DFT results

Within r2SCAN+rVV10, K2SbAsSe4 in C2, #5 is found to have a heat of formation of -0.74 eV per atom.
Within r2SCAN+rVV10, NaAg(NO3)2 in R-3 is found to have a heat of formation of -0.69 eV per atom.
Lu2InC in P6_3/mmc, #194 was studied in DFT-PBEsol, where its heat of formation equals -0.48 eV per atom.
Within DFT-PBEsol, CaZnN in P4/nmm, #129 is found to have a heat of formation of -0.54 eV per atom.
Within r2SCAN+rVV10, beta-tin monoselenide is found to have a heat of formation of -0.46 eV per atom. Experimentally, SnSe (Cmcm) has a formation enthalpy of -94.5 kJ/mol (β, 298 K).
antiperovskite SrPt3P was studied in r2SCAN+rVV10, where its heat of formation equals -0.92 eV per atom.
Within vdW-DF3-opt2, Cs2NaGaAs2 in Ibam, #72 is found to have a heat of formation of -0.56 eV per atom.
Within r2SCAN+rVV10, La2IrI in P-3m1, #164 is found to have a heat of formation of -1.17 eV per atom.
Within DFT-HSE06, K4TiO4 in P-43m, #215 is found to have a heat of formation of -1.91 eV per atom.
NaSi2N3 in Cmc2_1, #36 was studied in DFT-HSE06, where its heat of formation equals -1.10 eV per atom.
Sr3Al4Si2 in P-3m1 was studied in DFT-r2SCAN, where its heat of formation equals -0.38 eV per atom.
NbSbHS2 in P-6m2, #187 was studied in vdW-DF-cx, where its heat of formation equals -0.59 eV per atom.